With ωB97M-V//ωB97X-D3(BJ), we obtain for the gas-phase dissociation V(NtBu)I3⁺ → VI3⁺ + NtBu (remark: not checked against measurements; the double hybrid and the other functionals disagree) a 0 K dissociation energy of 3.62 eV.
With r2SCAN+rVV10, we obtain for RuCp2 adsorbed on bare tetragonal W2N(001), of the β-Mo2N type (molecular adsorption, coverage 0.68 nm⁻²) (remark: partly dissociated, with a bond stretched by over 18%; the surface is metastable, as it has a lower form) a net Bader charge of the adsorbate of -1.92 e and an adsorption-induced work function change of -0.37 eV.
With r²SCAN, we obtain for F at the Σ5 (001) twist grain boundary in fcc Ir (substituting for Ir, 1.35 solute atoms per nm²) a minimum F-Ir distance of 2.03 Å, a Bader charge of the F solute of -0.66 e and an additional expansion perpendicular to the boundary plane vs. the clean boundary of -0.03 Å.
Calculations on a free-standing 0.69 nm thick (100) film of NbAs (space group I41md) (4 atomic layers, with 2.4 N atoms/nm² adsorbed in an ordered layer on the top face) with PBEsol on rescaled r2SCAN geometries (remark: not checked against measurements) yield an energy of adsorption per nitrogen atom from 1/2 N2, negative when bound, neglecting zero-point vibrations of -2.87 eV.
With G0W0@ωB97X-D3(BJ)//ωB97X-D3(BJ), we obtain for gaseous ZrCl4(AsH3) (name: (arsine)tetrachlorozirconium) (remark: not checked against measurements) an electron binding energy of occupied level 1, numbered downward from the highest with degenerate levels taken together of 10.6 eV, an electron binding energy of occupied level 2, numbered downward from the highest with degenerate levels taken together of 11.5 eV, an electron binding energy of occupied level 3, numbered downward from the highest with degenerate levels taken together of 11.8 eV, an electron binding energy of occupied level 4, numbered downward from the highest with degenerate levels taken together of 12.3 eV, an electron binding energy of occupied level 5, numbered downward from the highest with degenerate levels taken together of 12.6 eV and an electron binding energy of occupied level 6, numbered downward from the highest with degenerate levels taken together of 13.1 eV.
With DD-r2SCAN, we obtain for the Zn_Si defect in zinc-blende Si0.5Ge0.5 (chemically ordered alloy, total spin moment of 2 μ_B in the 0 charge state and 1 μ_B in the -1 charge state) (remark: the spin is unsure; depends on the cell's size; such values missed their lab check) a ΔE_rel at q = 0, initial geometry q = -1 of 0.03 eV, a Huang–Rhys factor for lattice relaxation after the charge-state change -1 → 0, evaluated in charge state 0 of 2.0, a ħΩ (charge 0, 0/-1 configuration coordinate) of 16 meV, a ΔE_rel at q = -1, initial geometry q = 0 of 0.04 eV, a Huang–Rhys factor for lattice relaxation after the charge-state change 0 → -1, evaluated in charge state -1 of 2.2 and a ħΩ (charge -1, 0/-1 configuration coordinate) of 18 meV.
With ωB97X-D3(BJ), we obtain for the homogeneous gas reaction in which MoH2(O)Cl2 and BH3 swap ligands to yield MoH3(O)Cl and BH2Cl a d(Mo-Cl) for the reacting bond of reactant 1 of 2.27 Å, a Mayer's bond order for the reacting molybdenum-chlorine bond in the first-listed reactant of 1.02, a Hirshfeld charge of Mo in the first reactant of 0.71 e, a length of the boron–hydrogen bond that reacts in the second reactant of 1.20 Å, a B-H Mayer BO (reacting bond, reactant 2) of 0.98 and a Hirshfeld atomic charge q(B) in the second reactant of 0.18 e.
Calculations on the band of the bend of OH bonded to two Al and Hf (mixed with the bend of OH bonded to two Al; the higher in wavenumber of 2 such; one mode per cell) at the reacting site before the step O-H* + (O)2HfCl2* → (O)3HfCl* + HCl (earlier: HfCl4 binds at O-H and loses Cl as HCl, then the grafted group loses Cl as HCl to another O-H) on hydroxylated α-Al2O3(0001) (15.3 bridging OH/nm²) (simulation cell of 1.4 nm²) with rev-vdW-DF2 (remark: such values missed their lab check in r2SCAN+rVV10) yield a harmonic vibrational wavenumber ν̃ of 829 cm⁻¹.
Calculations on Cu in place of Si at the coincidence heterointerface of tetragonal MoSi2(110) and Si-terminated zinc-blende (3C) SiC(111) (one solute per 0.71 nm² of interface, lattice-matched at 4:9 surface cells with a 0.1° twist, mismatch strain of -2% and -2.3% taken up by SiC) with GGA-PBEsol (remark: the same calculation in r2SCAN missed its lab check; an idealized interface, with no sites tried inside the SiC) yield an effect of solute on work of separation, per solute atom, Rice-Wang (positive = cohesion-enhancing, negative = embrittling), MoSi2-side fracture surface carrying the solute of -0.60 eV.
With HSE06, we obtain for the (Si_Hf + Si_Hf) complex in polar orthorhombic HfO2 (space group Pca21) (charge -1, spin 1/2, about C1 symmetry, nucleus: O with 3 Hf at 2.07 to 2.12 Å, 2.85 Å from the atom with the most spin) (remark: this charge is never the stable one; the electron may be partly the host's own) a ¹⁷O Fermi contact term of -46.4 MHz, an anisotropic ¹⁷O hyperfine coupling constant b (A∥ = a + 2b) of -6.97 MHz, an electric quadrupole interaction constant eQV_zz/h of O-17 of 1.73 MHz, a ηQ of 0.46, a spin-up minus spin-down electron count in the atom's Voronoi cell of 0.070 electrons and a Ns↑ − Ns↓ in the atom's PAW sphere of 0.005 electrons.
With r2SCAN+rVV10, we obtain for a heterobilayer of ZrSSe over PtSe2, stacked AbC AcB, with atomic planes Se, Zr, S from the bottom up in the upper layer (site order bottom to top, uppercase = anion, coherently strained layers) (remark: not checked against measurements) a highest valence-band energy minus the top-side vacuum energy, at 0.24 of the way from the Γ point to the K point of -5.773 eV, a layer-resolved VBM weight (layer 1, numbered bottom to top) of 83 %, a layer-resolved VBM weight (layer 2, numbered bottom to top) of 17 %, a CBM energy at the M point referenced to the top-surface vacuum level of -5.180 eV, a projected weight of the lowest-energy conduction band state on layer 1 from the bottom of 1 % and a projected weight of the lowest-energy conduction band state on layer 2 from the bottom of 99 %.
Calculations on the etch step (*Ge)3GeBr + H2O(g) → (*Ge)2GeBr(OH) + *GeH (H2O breaking the Ge-Ge back bond) on Ge(111) capped by a monolayer of Br, one on each topmost Ge (cell area 1.25 nm²) with transition-state theory on RPBE//r2SCAN+rVV10 (remark: r2SCAN+rVV10 missed its lab check on barriers) yield a log10 of the rate per empty site in s⁻¹ for gas-phase reactant at 1 Torr crossing the barrier at 25 °C of -49.3, a log10 of the rate per empty site in s⁻¹ for gas-phase reactant at 1 Torr crossing the barrier at 250 °C of -27.2 and a log10 of the rate per empty site in s⁻¹ for gas-phase reactant at 1 Torr crossing the barrier at 600 °C of -15.3.
Calculations on the (Li_Ga + H_i) complex in monoclinic Ga2O3 (charge +1, spin 1, on the Ga site with 4 O at a mean 1.84 Å, about Cs symmetry, nucleus: Ga with 4 O at 1.82 to 1.89 Å, 1.89 Å from the atom with the most spin, mean of 2 alike) with DD-PBE0 on HSE06 geometries (remark: the isotropic part lacks core polarization) yield a ⁶⁹Ga isotropic hyperfine coupling of -38.2 MHz and a dipolar hyperfine coupling T(⁶⁹Ga) (A∥ = A_iso + 2T) of 0.61 MHz.
Calculations on the band of the antisymmetric N-C stretch of CH3 bonded to N (2 modes per cell) at the reacting site after the step N-H* + SiMe2(NMe2)2 → N-SiMe(NMe2)2* + CH4 on β-Si3N4(0001) covered with NH2 (6.0 nm⁻²) and NH (6.0 nm⁻²) (simulation cell of 1.5 nm²) with r2SCAN+rVV10 (remark: such values missed their lab check in r2SCAN+rVV10; the product may have lower forms) yield a harmonic freq. (intensity-weighted avg.) of 1191 cm⁻¹ and a harmonic vibrational frequency upon H-to-D isotopic substitution of 1180 cm⁻¹.
Calculations on the reaction CH2CHCHCH* → CH2CHCCH* + H* on Rh(100) with rev-vdW-DF2 yield a d(C–H) at the transition state for the bond being cleaved of 1.54 Å, a transition-state imaginary-mode wavenumber with immobile slab atoms, sign dropped of 744 cm⁻¹, a Bader charge on the adsorbate in the transition state (net) of -0.39 e and a ΔZPE‡ (forward) of -0.16 eV.
Calculations on germanium on the boron sublattice at the B-core 90° Shockley partial dislocation in BAs (space group F-43m) (Burgers vector 1/6⟨112⟩, line along ⟨110⟩, glide plane (111), core structure: glide set, with the double-period reconstruction, one defect per 13.5 Å of line) with r²SCAN (remark: this method missed its lab check in Si; the clean dislocation would itself be charged; includes the potential of a charged line, which depends on the cell) yield an Eb to the dislocation (q = +1, Eb > 0 attractive) of 1.56 eV.
Calculations on Cl interstitial in 2:3:1 (In:Ga:Zn) amorphous In-Ga-Zn oxide (averaged over sites, EF = CBM, ½Cl2 reference) with DD-PBE0 (remark: a learned potential made the glass; not checked against measurements) yield a formation energy in charge state -1 of -1.18 eV.
With r²SCAN, we obtain for TaAl3 (space group I4/mmm) (D022 structure, in shear on (001) along [010], other stresses relaxed) a strain along the plane normal under 21% shear of 3.5 %.
With rev-vdW-DF2, we obtain for H* on Ru(0001) in the presence of 1.9 adsorbed Me-amd per nm² (1.59 nm² cell, Me-amd: N,N'-dimethylacetamidinate) a d(H_ads–Ru_surf), shortest of 1.91 Å.
Calculations on the reaction SiH2I2* → SiH2I* + I* on Si-terminated CoSi2(111) precovered with 3.4 (EtCp) per nm² (1.49 nm² cell) with r2SCAN+rVV10//rev-vdW-DF2 (remark: not checked against measurements; the layer rearranges into a higher form than its reference, and a lower one may exist; the layer has a lower arrangement that the search missed) yield a reaction energy with each species adsorbed separately of -0.86 eV.
With r2SCAN+rVV10, we obtain for Nb-substituted perovskite KTaO3 (6 Nb on Ta sites per 8 formula units) (one quasi-random structure, cell and atomic positions fully optimized) (remark: not checked against measurements) an E − 0.25 E(perovskite KTaO3) − 0.75 E(perovskite KNbO3) of 6.0 meV per formula unit.
Calculations on Cd on Ga's site next to Fe on Ga's site in wurtzite GaN (space group P63mc) (in its lowest form at each charge) with HSE06 (remark: the spin is unsure; not checked against measurements) yield a change in charged-state formation energy at EF = VBM, q = +1, hydrostatic ΔV/V = -1.5% of 156 meV, a change in charged-state formation energy at EF = VBM, q = +1, hydrostatic ΔV/V = +1.5% of -156 meV, a strain-induced shift in formation energy under +2% in-plane biaxial strain on (001), q = +1, EF = E_VBM of -300 meV, a change in defect formation energy at -1% strain under uniaxial stress along [100] for charge state +1, most favorable orientation, Fermi level at the VBM of 76 meV and a change in defect formation energy at +1% strain under uniaxial stress along [100] for charge state +1, most favorable orientation, Fermi level at the VBM of -50 meV.
With PBEsol on r2SCAN+rVV10 geometries, we obtain for Sr4Zr3O10 in the Ruddlesden-Popper structure ((001)-oriented film under +2% biaxial strain, space group P21/c, axes of the ideal Ruddlesden-Popper cell with a ≤ b) (remark: this method missed its lab check; the Ruddlesden-Popper cell can't hold tilts that may lower it) an ε∞ along a of 4.45, an ion-clamped dielectric constant along b of 4.45 and a high-frequency dielectric constant along c of 4.41.
With r²SCAN, we obtain for the Ba_Mg defect in ordered Mg0.5Zn0.5O (space group Pmc21) (atomically ordered alloy) an unpaired-spin count for q = +1 of 1 and an unpaired-spin count for q = 0 of 0.0.